Formula  Space group  System  Theory  Remark  Surface energy [J/m2]
Cd₄O₅Zn  R3m  (112̄0)-oriented surface, 7.0 Å slab  GAM  doubtful: it includes the strain energy of another functional's geometry  0.74
AuLaYZn  P4mm  (1 1 0)-oriented surface, 7.7 Å slab  r²SCAN+SOC  -  0.98
LaO₄Sb  C2/c  (0 0 1)-oriented surface, 6.1 Å slab  r²SCAN+D4  -  1.28
Ge₃U  Pm3̄m  (1 1 1)-oriented surface, 7.2 Å slab  r²SCAN+SOC  -  1.18
Ge₃Ta₄V  I4/mcm  (1 0 1)-oriented surface, 11.1 Å slab  HISS  doubtful: it includes the strain energy of another functional's geometry  2.21
AuSn  Pm3̄m  (1 1 0)-oriented surface, 12.3 Å slab  DFT-LDA  doubtful: it includes the strain energy of another functional's geometry  0.58
Al₂BaPt  Cmcm  (0 0 1)-oriented surface, 7.3 Å slab  r²SCAN+SOC  -  1.02
INZn₂  Pnma  (1 0 0)-oriented surface, 9.5 Å slab  HISS  doubtful: it includes the strain energy of another functional's geometry  0.59
Au₅CuSn₆  P3̄1m  (101̄0)-oriented surface, 19.3 Å slab  optPBE-vdW  doubtful: it includes the strain energy of another functional's geometry  0.68
ZrNbMn4  P-3m1  (10-10) surface, 8.3 Å film  r²SCAN  -  1.84
CoCr₅  Cmmm  (1 0 0)-oriented surface, 4.0 Å slab  MEAM (force field)  -  1.84
Hf₂N₄Zr₃  P3̄m1  (101̄0)-oriented surface, 5.6 Å slab  BEEF-vdW  doubtful: it includes the strain energy of another functional's geometry  2.46
AlO₄W  C2/m  (1 1 0)-oriented surface, 14.5 Å slab  GGA-PBEsol  -  1.56
Co₄Ge₄ScSn₂  I4̄2m  (1 0 0)-oriented surface, 9.7 Å slab  PET-OMat-S (machine-learned potential)  -  1.32
NO₂Ti₆  P3̄1m  (112̄0)-oriented surface, 5.1 Å slab  HSE  doubtful: it includes the strain energy of another functional's geometry  2.77
BeTlBr3  C2/m  (001) surface, 10.8 Å film  GAM  doubtful: it includes the strain energy of another functional's geometry  0.05
In₂Pd  Fm3̄m  (1 1 1)-oriented surface, 18.3 Å slab  GGA-PBEsol  -  0.86
HfNZr₄  P1̄  (1 1 0)-oriented surface, 7.4 Å slab  GGA-PBEsol  -  1.94
Sc3HfPd4  R-3m  (11-20) surface, 11.6 Å film  r²SCAN  -  1.35
Ag₂Cu₇  P3̄1m  (112̄0)-oriented surface, 4.6 Å slab  HSE  doubtful: it includes the strain energy of another functional's geometry  1.24
Zn3Se2Te  I-4m2  (100) surface, 6.1 Å film  GGA-PBEsol  -  0.40
Pd₄Ti₃  I4/mmm  (1 0 1)-oriented surface, 9.6 Å slab  PET-OMAD-S (machine-learned potential)  -  2.07
Pd2InSb  P21/c  (001) surface, 6.1 Å film  HSE  doubtful: it includes the strain energy of another functional's geometry  1.05
AuIn₄Ni₂  R3̄m  (101̄1)-oriented surface, 10.7 Å slab  r²SCAN  -  0.86
MgN₆Sc₅  C2/m  (0 1 0)-oriented surface, 14.2 Å slab  r²SCAN+rVV10  -  3.08
Ag₄AlAu  Cmmm  (1 0 0)-oriented surface, 7.8 Å slab  PET-OMat-S (machine-learned potential)  -  0.91
Al₃CuPt  P3m1  (112̄0)-oriented surface, 6.3 Å slab  GGA-PBEsol  -  1.39
CaCo₂Sb₂  I4/mmm  (1 0 1)-oriented surface, 11.8 Å slab  r²SCAN  -  0.81
V3W5  P4/mmm  (110) surface, 10.9 Å film  r²SCAN+SOC  doubtful: it includes the strain energy of another functional's geometry  3.31
PdPtSe₂Te₂  P2₁/c  (0 1 0)-oriented surface, 16.3 Å slab  PET-MAD-S 1.6 (machine-learned potential)  -  0.28
Mg₂Pd₃Sn₂  R3m  (112̄0)-oriented surface, 4.5 Å slab  GGA-PBEsol  -  1.04
BaGa₂Si₂Sr₂  Immm  (1 0 0)-oriented surface, 10.4 Å slab  HSE  doubtful: it includes the strain energy of another functional's geometry  0.88